Calculated properties

r2SCAN meta-GGA gives Lu4FeZn3 (P4/mmm) a lowest zone-centre optic mode frequency (negative when imaginary) of 51.64 cm-1.
DFT (PBEsol) gives MnCu2Ga (Fm-3m) (started as I4/mmm) an average DOS within approximately ±0.2 eV of the Fermi level of 0.328 states/eV per atom, a mean Fermi velocity ⟨vF⟩ of 7.458 10⁵ m/s, a spin polarisation near the Fermi level of 1.38 %, a Hill-averaged shear modulus GH of 34.85 GPa, a Young's modulus E in the Hill approximation of 96.56 GPa and a C11 of 144.3 GPa.
DFT (PBEsol) gives Hf3Zr3RhSb2 (P-62m) a calculated bandgap of 0.0 eV.
CHGNet 0.3.0 (machine-learned potential) gives V5MnFe4 (P4/mmm) (-1.5% biaxial strain in the (001) plane) a volume of 12 Å^3/atom.
r2SCAN meta-GGA predicts that Ti4CoO8 (C2/m) has a heat of formation of -2.9 eV per atom.
MACE-MPA-0 (machine-learned potential) predicts that CoAu2AgIn (P3m1) has a compression modulus of 90 GPa.
vdW-DF-C09 predicts that Sr2CuPd3P4 (P-4m2) (+1.5% biaxial strain in the (001) plane) (remark: doubtful) has an average DOS within approximately ±0.2 eV of the Fermi level of 0.386 states/eV per atom.
DFT (PBEsol) predicts that Hf2V (C2/m) has a volume of 19 Å^3/atom.
r²SCAN+rVV10 predicts that Pb2SBr2 (R-3m) has an average electron effective mass of 0.31 m_0.
DFT (PBEsol) predicts that SrAgBi (P-6m2) has a heat of formation of -0.6 eV per atom.
HSE06 hybrid DFT predicts that Cs4IrS4 (C2/m) (+3% uniaxial strain along [100]) (remark: not the ground state) has a largest local spin magnetic moment μ_spin of 1.471 Bohr magnetons, an energy difference ΔE with respect to the unstrained lattice of 1.529 meV/atom and a uniaxial normal stress (compression negative) of 0.442 GPa.
r2SCAN meta-GGA predicts that In4NP2As (P-4m2) (Pmm2 order with 57% unlike pairs) (remark: doubtful: a label or description may not fit the structure that was computed) has a relative energy taking the Pmm2 atomic ordering with 29% unlike-species pairs as zero of -4.062 meV/atom.
GAM predicts that Al2B5N4As3 (Imm2) has an average DOS within approximately ±0.4 eV of the Fermi level of 0.136 states/eV per atom.
HSE06 hybrid DFT predicts that HfSnPt2S8 (C2/c) (remark: doubtful: it includes the strain energy of another functional's geometry) has a relative energy taking the C2/m atomic ordering with 67% unlike-species pairs as zero of -5.311 meV/atom.
SCAN0 predicts that CuAgCrO4 (I-4) has a calculated bandgap of 2.3 eV.
optB86b-vdW gives AgLi2LaBi2 (P-3m1) a volume of 24 Å^3/atom.
r²SCAN+SOC gives CaPt6B2 (P6/mmm) a heat of formation of -0.6 eV per atom.
r²SCAN-L gives CrMnPt6 (P4/mmm) an average DOS within approximately ±0.2 eV of the Fermi level of 1.123 states/eV per atom, a spin polarisation near the Fermi level of 41.83 % and a largest local spin magnetic moment μ_spin of 3.935 Bohr magnetons.
r2SCAN meta-GGA gives CsScH2P2O8 (P2_1/c) (+4.5% uniaxial strain along [100], other dimensions held) a mean nearest-neighbour distance of 1.520 Å, a min. P–1NN distance of 1.518 Å and a maximum distance from P to its first-shell neighbors of 1.611 Å.
DFT-LDA gives Ir5Al (P4/mmm) a volume of 14 Å^3/atom.
mBEEF gives YCo (Cmcm) (-3% uniaxial strain along [100]) a volume of 20 Å^3/atom.
r2SCAN meta-GGA gives Nb3Co4Ge4 (Immm) a volume of 14 Å^3/atom.
r2SCAN meta-GGA gives YB6 (Pm-3m) (-1% biaxial strain in the (110) plane) a volume of 10 Å^3/atom.
TM gives Hg2SeTe (I2_12_12_1) (remark: doubtful: it includes the strain energy of another functional's geometry) a heat of formation of -0.1 eV per atom.